| formula | functional | remark | magnetic moment [μB per atom] |
|---|---|---|---|
| Mn5Si3O12 garnet | BLYP | in its own antiferromagnetic order | 0.00 |